First-principles data

Calculations on the band of the bend of OH bonded to Si (the higher in wavenumber of 2 such; one mode per cell) at the reacting site before the step Ta-O-H* + HfCl4 → Ta-O-HfCl3* + HCl (earlier: TaCl5 binds at O-H and loses Cl as HCl, then H2O replaces the grafted group's Cl with OH, releasing HCl (four times)) on hydroxylated (101) face of α-cristobalite SiO$_{2}$ with 4.9 OH nm⁻² present as single silanols (1.6 nm² cell) with DFT (PBEsol) (remark: such values missed their lab check in r2SCAN+rVV10) yield a harmonic wavenumber of 1142 cm-1.